{"formula": "HfMoN₂", "sg": "P-3m1, no. 164", "xc": "PBE", "mean magnitude of the group velocity on the Fermi surface [10⁵ m/s]": 3.655}
{"formula": "Ti₃Fe₆Sn₂C", "sg": "P-3m1, no. 164", "xc": "LAK", "ΔEf [eV atom⁻¹]": 0.6}